Calculated properties

1. alpha-aluminum oxide in R-3c, no. 167, C replacing Al neighboring Y replacing Al, charge 0, spin 1/2, about C1 symmetry, nucleus: O with 1 C at 1.38 Å, 2 Al at 1.94 to 2.17 Å and 1 Y at 2.29 Å, 1.38 Å from the atom with the most spin: r2SCAN on HSE06 geometries ¹⁷O quadrupole coupling constant -9.20 MHz, Voronoi atomic spin population ρ 0.071 electrons
2. monoclinic zirconium dioxide in P2₁/c, no. 14, Rh replacing Zr, charge +2, spin 3/2, about C1 symmetry, nucleus: O with 1 Rh at 2.13 Å and 3 Zr at 2.20 to 2.50 Å, 2.13 Å from the atom with the most spin: r2SCAN on HSE06 geometries (remark: a lower, rearranged state exists) ¹⁷O quadrupole coupling constant -4.34 MHz, Voronoi atomic spin population ρ 0.055 electrons
3. ferroelectric orthorhombic hafnia, F replacing O neighboring Ti replacing Hf, charge 0, spin 1/2, on the O site with 3 Hf at a mean 2.10 Å, about C1 symmetry, nucleus: O with 1 Ti at 2.10 Å and 3 Hf at 2.12 to 2.23 Å, 2.1 Å from the atom with the most spin: r2SCAN on HSE06 geometries (remark: the electron may be partly the host's own) ¹⁷O quadrupole coupling constant -0.97 MHz, Voronoi atomic spin population ρ 0.017 electrons
4. anatase TiO2 in I41/amd, Al on Ti's site next to Y on Ti's site, charge -1, spin 1/2, about Cs symmetry, nucleus: O with 1 Al at 2.03 Å, 1 Ti at 2.16 Å and 1 Y at 2.34 Å, with the most spin: r2SCAN on HSE06 geometries (remark: this charge is never the stable one) ¹⁷O quadrupole coupling constant -14.0 MHz, Voronoi atomic spin population ρ 0.847 electrons
5. HfZrO4 in Pc, La on Zr's site next to Ta on Hf's site, polar orthorhombic phase, Hf and Zr in alternate (001) planes, charge +1, spin 1/2, about C1 symmetry, nucleus: O with 1 O at 2.07 Å, 2 Hf at 2.20 to 2.33 Å and 2 Zr at 2.22 to 2.27 Å, 2.07 Å from the atom with the most spin: r2SCAN on HSE06 geometries (remark: a lower, rearranged state exists) ¹⁷O quadrupole coupling constant -5.94 MHz, Voronoi atomic spin population ρ 0.383 electrons
6. rutile GeO2 in P42/mnm, Zn on Ge's site, charge +1, spin 3/2, about C2h symmetry, nucleus: O with 3 Ge at 1.87 to 1.92 Å, 2.54 Å from the atom with the most spin, mean of 4 alike: r2SCAN on HSE06 geometries ¹⁷O quadrupole coupling constant 6.85 MHz, Voronoi atomic spin population ρ 0.052 electrons
7. monoclinic gallium(III) oxide, Re replacing Ga, charge +3, spin 1/2, on the Ga site with 6 O at a mean 2.00 Å, about Cs symmetry, nucleus: O with 3 Ga at 1.94 to 2.15 Å and 1 Re at 2.02 Å, 2.02 Å from the atom with the most spin, mean of 2 alike: r2SCAN on HSE06 geometries ¹⁷O quadrupole coupling constant -2.41 MHz, Voronoi atomic spin population ρ 0.043 electrons
8. α-quartz silicon dioxide in P3₂21, no. 154, C replacing O neighboring Li at an interstitial site, charge 0, spin 1/2, about C1 symmetry, nucleus: O with 2 Si at 1.61 to 1.62 Å, 2.8 Å from the atom with the most spin: r2SCAN on HSE06 geometries ¹⁷O quadrupole coupling constant -4.96 MHz, Voronoi atomic spin population ρ 0.030 electrons
9. rutile stannic oxide in P4₂/mnm, no. 136, Cr replacing Sn, charge +1, spin 1/2, about D2h symmetry, nucleus: O with 1 Cr at 1.89 Å and 2 Sn at 2.15 Å, 1.89 Å from the atom with the most spin, mean of 2 alike: r2SCAN on HSE06 geometries (remark: the ground state is unsure) ¹⁷O quadrupole coupling constant 4.44 MHz, Voronoi atomic spin population ρ -0.052 electrons